Calculated properties

According to r2SCAN+rVV10, an O DB (two Hf backbonds) + H near the a-HfO₂/ML-WS₂ interface (1.2 Å from interface 2 on the amorphous HfO₂ side) (remark: one site in one model; this method missed its lab check) has a O-H bond length (charge state 0) of 0.965 Å, a harmonic O-H stretch wavenumber (charge state 0) of 3751 cm-1, an anharmonic O-H stretch wavenumber (charge state 0) of 3572 cm-1, a harmonic O-D stretch wavenumber (charge state 0) of 2730 cm-1 and an anharmonic O-D stretch wavenumber (charge state 0) of 2635 cm-1.